Br₂Te (Cmcm, orthorhombic) by HSE06 → calculated energy gap 0.9 eV